DFT results

When Cs2HgGeSe4 (space group I-42m, no. 121) (-3.6% [110] uniaxial strain) is calculated with HSE06 hybrid DFT, the calculated bandgap energy is 2.5 eV.